Simulation summary

Task: estimate the PBEsol result for wurtzite Al₀.₆₇Sc₀.₃₃N co-doped with Mg on 2.08% of cation sites and O on 2.08% of anion sites (unstressed, one Al₃₁Sc₁₆MgN₄₇O SQS, uniform polarity inversion across the flat-layer hexagonal state) (remark: the same calculation in r2SCAN+rVV10 missed its lab check; real films switch at far lower fields).
Answer: intrinsic coercive field from the path's steepest slope (forward) 8.3 MV/cm and intrinsic coercive field from the path's steepest slope (backward) 8.2 MV/cm

Task: estimate the r2SCAN+rVV10 result for columnar-ordered Sc-substituted wurtzite GaN (Sc on 33.3% of cation sites, filled columns parallel to the c axis) (σ = 0, Ga₃₂Sc₁₆N₄₈ supercell).
Answer: mean Born effective charge of Ga (perpendicular to c) 2.72 e, mean Born effective charge of Ga (along c) 2.76 e, mean Born effective charge of Sc (perpendicular to c) 3.05 e, mean Born effective charge of Sc (along c) 3.29 e, mean Born effective charge of N (perpendicular to c) -2.83 e and mean Born effective charge of N (along c) -2.94 e

Q: What does PBEsol ΔSCF on r2SCAN+rVV10 geometries give for a C atom (bonded to 3 H and C) of intact adsorbed BuSH on bare NiAl(110) (coverage 1.08 per nm²) (remark: not checked against measurements; the hole is probably overscreened in this small cell)?
A: The core-level C 1s binding-energy shift (relative to C bonded to 3 H and C in gaseous BuSH, after adding the adsorbate-free surface's work function) is -0.91 eV.

Task: estimate the r2SCAN ΔSCF result for an In atom (with a share of the trapped electrons; neighbours O at 2.14, 2.17, 2.23 and 2.61 Å; nearest metal Zn at 2.66 Å; 2.4 Å from the defect) at interstitial H (charge -1; as a hydroxyl; nearest metals Ga at 2.3 Å, In at 2.4 Å, Ga at 2.6 Å, Zn at 2.6 Å and In at 2.6 Å) in amorphous In-Ga-Zn oxide (In:Ga:Zn = 1:2:1) (remark: not checked against measurements; a learned potential made the glass; metals trap two of the electrons, and in HSE06 such forms are almost never as stable as charge +1; includes a lasting rearrangement of the glass; without the cell's charged background, about 0.2 eV higher per unit of positive charge).
Answer: core-level In 3d binding-energy shift (relative to its element's mean in the defect-free film) -0.45 eV

Task: estimate the rev-vdW-DF2 + harmonic transition-state theory result for migration of the N atom deeper into W at its (110) surface (N at 1.8 at./nm², from its strongest binding site on the surface to its strongest within 2.15 Å below it).
Answer: log10 of the rate constant in s⁻¹ (200 °C) -15.1, log10 of the rate constant in s⁻¹ (300 °C) -10.2 and log10 of the rate constant in s⁻¹ (400 °C) -6.8

Task: estimate the BEEF-vdW on rev-vdW-DF2 geometries result for an ordered monolayer of the thiol C8H18S (R-SH → RS* + ½ H2, R = octyl) on clean Cu(111) (surface density 4.55 molecules per nm², 1 in each cell) (remark: this kind of calculation missed its lab check; without the metal adatoms that real thiolates bind; such changes were mostly too negative).
Answer: change in work function on coating -0.90 eV

Task: estimate the B2GP-PLYP-D3(BJ)//ωB97X-D3(BJ) result for gaseous SiHF2Br (name: bromodifluorosilane).
Answer: vertical ionization energy 11.68 eV and adiabatic ionization energy 11.11 eV

Q: What does r2SCAN give for an O atom (bonded to 2 In and 2 Zn; 2.62 Å from the defect) at interstitial H (charge -1; as a hydroxyl; nearest metals Zn at 2.4 Å, Zn at 2.5 Å, Zn at 2.5 Å, Zn at 2.5 Å and Zn at 2.6 Å) in amorphous In-Zn mixed oxide with a molar In-to-Zn ratio of 1:5 (remark: not checked against measurements; a learned potential made the glass; it may ionize in a larger cell; metals trap two of the electrons, and in HSE06 such forms are almost never as stable as charge +1; without the cell's charged background, about 0.2 eV higher per unit of positive charge; with the core hole its sign may differ)?
A: The initial-state O 1s binding-energy shift (relative to its element's mean in the defect-free film) is -0.47 eV and the initial-state O 1s binding-energy shift (relative to the same atom without the defect) is -0.35 eV.

Task: estimate the r2SCAN result for an O atom (bonded to 2 In, 1 Ga and 1 Zn; 2.85 Å from the defect) at an O vacancy holding one H (charge -1; as H on metal; the missing O was bonded to 1 In, 1 Ga and 1 Zn; nearest metals Zn at 1.6 Å, Ga at 2.0 Å, In at 2.5 Å, Ga at 3.2 Å and Zn at 3.7 Å) in InGaZnO₄ in a low-density amorphous state at 4.75 g/cm³ (remark: such values missed their lab check; a learned potential made the glass; metals trap two of the electrons, and in HSE06 such forms are almost never as stable as charge +1).
Answer: quadrupole coupling C_Q of ¹⁷O 3.15 MHz and field-gradient asymmetry η 0.46

Task: estimate the PBEsol on HSE06 geometries result for a nearest-neighbor C_O–C_Si pair in quartz (SiO₂) [P3₂21] (charge -1, spin 1/2, about C1 symmetry, nucleus: O with 1 C at 1.42 Å and 1 Si at 1.61 Å, 2.41 Å from the atom with the most spin) (remark: this charge is never the stable one).
Answer: isotropic ¹⁷O hyperfine coupling a -24.8 MHz, axial ¹⁷O hyperfine coupling b (A∥ = a + 2b) -2.99 MHz, quadrupole coupling eQVzz/h of ¹⁷O -9.51 MHz and net spin on the atom (in its Voronoi cell) 0.021 electrons

Q: What does transition-state theory on r2SCAN+rVV10 give for one Ar atom in amorphous SiBCN network in which 8% of the atoms are hydrogen (simulation cell Si₂₈B₂₄N₅₄C₈H₁₀) (at the bottleneck of one simulation cell, in a ring of 3 Si, 4 B, 1 C and 6 N atoms, centered 1.37 Å from the nearest atom of the unperturbed glass, shortest contact Ar–H 2.17 Å) (remark: not checked against measurements; the glass is a bond-switching model; may hold only below about 10^5 Pa; uncertain by an order of magnitude or more; a real film may be far more permeable)?
A: The log10 of the permeability in mol/(m s Pa) (that cell's, dilute gas, 25 °C) is -55.2.

Q: What does r2SCAN+rVV10 give for wurtzite Al0.75Sc0.25N with Y on 12.5% of the cation sites (stress-free, one quasi-random Al30Sc12Y6N48 cell)?
A: The mean Bader charge of Al is 2.49 e, the mean Bader charge of Y is 1.97 e, the mean Bader charge of Sc is 1.88 e and the mean Bader charge of N is -2.27 e.

Q: What does PBEsol ΔSCF on HSE06 geometries give for a Zn atom (bonded to 4 O at 1.92 to 2.07 Å; 2.4 Å from the defect's centre; 6.1 Å into the amorphous InGaZnO4 from the interface) at an O vacancy with added H (charge +3; 6.3 Å into the amorphous InGaZnO4 from the interface) in a stack of amorphous SiO2 on amorphous InGaZnO4 (remark: atoms' shifts narrowly missed their lab check; one small model of the interface; includes a wider rearrangement of the stack; atoms move off their sites; the passivant doesn't stay bonded at the defect)?
A: The core-level Zn 2p binding-energy shift (relative to the mean line inside the amorphous InGaZnO4 without the defect) is 0.54 eV, the initial-state part of the Zn 2p shift (relative to the mean line inside the amorphous InGaZnO4 without the defect) is 0.77 eV and the final-state (screening) part of the Zn 2p shift (relative to the mean line inside the amorphous InGaZnO4 without the defect) is -0.23 eV.

Task: estimate the DD-RSH-CAM result for the point defect Zn_Ce in ceria (CeO₂) [Fm3̄m].
Answer: emission width at 300 K (electron capture at charge +1) 0.87 eV

Task: estimate the PBEsol result for random substitution of aluminum by osmium in cubic AlOs [Pm3̄m] (c = 6.1/100 per lattice site, or 12% relative to Al sites only).
Answer: density 14.5 g/cm³ and volume change from the perfect crystal with as many sites (uncertain by 0.5 points or more) 1.1 %

Task: estimate the optB88-vdW//rev-vdW-DF2 result for Rh(CH₂CHCH₂)₃* + H* → Rh(CH₂CHCH₂)₂* + CH₃CHCH₂* on Rh(111) (5.1 H/nm² precoverage) (lateral cell area: 1.57 nm²) (remark: the same calculation in rev-vdW-DF2 missed its lab check on clean surfaces' barriers; a lower path, on which other bonds change too, may exist; only an estimate, as no saddle converged; the clean surface's cell may differ in width; the clean surface's value is doubtful).
Answer: energy of the transition state less that on the clean surface, both relative to the gas 0.06 eV

Q: What does r2SCAN+rVV10 give for wurtzite AlN with B on 4.17% of the cation sites ((0001) film at +3% biaxial strain, one quasi-random Al46B2N48 cell) (remark: this method missed its lab check)?
A: The optical permittivity perpendicular to c is 4.33 and the optical permittivity along c is 4.45.

Q: What does r2SCAN+rVV10 give for WCl5 adsorbed on β-Si3N4(0001) with 6.0 F and 6.0 NH per nm² (coverage 0.67 per nm², intact) (remark: not checked against measurements)?
A: The adsorption energy (negative if bound) is -0.67 eV.

Q: What does r2SCAN-D4//ωB97X-D3(BJ) give for the gas-phase dissociation InMe(dmae) → In(dmae) + CH3 (dmae: 2-dimethylaminoethoxo) (remark: not checked against measurements)?
A: The bond dissociation energy at 0 K is 0.73 eV.

Q: What does r2SCAN+rVV10 give for wurtzite GaN with 18.8% Zn on the cation sublattice compensated by V_N on 6.25% of N sites (zero stress, one Ga₃₉Zn₉N₄₅ special quasirandom structure (SQS))?
A: The mean Born effective charge of Ga (perpendicular to c) is 2.60 e, the mean Born effective charge of Ga (along c) is 2.68 e, the mean Born effective charge of Zn (perpendicular to c) is 1.64 e, the mean Born effective charge of Zn (along c) is 1.93 e, the mean Born effective charge of N (perpendicular to c) is -2.58 e and the mean Born effective charge of N (along c) is -2.70 e.

Task: estimate the r2SCAN+rVV10 result for (cyclopentadienyl)tris(dimethylamido)hafnium adsorbed on a full inhibitor layer of iodoethane (bound by EtI → C2H4* + I* + ½ H2; 2.5 per nm²), less one molecule per cell, on bare Ru(0001) (1.57 nm² cell).
Answer: shortest distance from the molecule's C to the surface's Ru 2.15 Å, height of the precursor's Hf above the undisturbed layer's top heavy atom 2.1 Å and net Bader charge of the adsorbed molecule -0.27 e

Q: What does r2SCAN+rVV10//rev-vdW-DF2 give for an ethylcyclopentadienyl adlayer on the mixed Co/Si-terminated CoSi(100) surface (lateral cell area: 1.56 nm²) (remark: not checked against measurements; the slab's lower magnetic state isn't used)?
A: The mean formation energy per adsorbate (0.6 per nm², against CH4(g) and H2(g)) is 6.36 eV, the mean formation energy per adsorbate (1.3 per nm², against CH4(g) and H2(g)) is 6.35 eV, the mean formation energy per adsorbate (1.9 per nm², against CH4(g) and H2(g)) is 6.44 eV, the mean formation energy per adsorbate (2.6 per nm², against CH4(g) and H2(g)) is 6.55 eV and the mean formation energy per adsorbate (3.8 per nm², against CH4(g) and H2(g)) is 7.20 eV.

Task: estimate the RPBE//rev-vdW-DF2 result for CHCHC* → C₂H₂* + C* on Ni/Si-terminated NiSi(111) (remark: not checked against measurements; the surface itself rearranges).
Answer: reaction energy (each species adsorbed separately) 0.24 eV

Task: estimate the PBEsol + a Boltzmann size-effect model result for rhombohedral GaCu₂Sr [R3̄m] (monocrystalline, zero surface specularity, mean over crystallographic orientations) (remark: not checked against measurements; its bulk resistivity comes from a calculation that missed its lab check).
Answer: square-wire resistivity at 295 K (5 nm wide) 64.9 μΩ cm, square-wire resistivity at 295 K (10 nm wide) 44.6 μΩ cm, square-wire resistivity at 295 K (20 nm wide) 34.3 μΩ cm and square-wire resistivity at 295 K (50 nm wide) 28.3 μΩ cm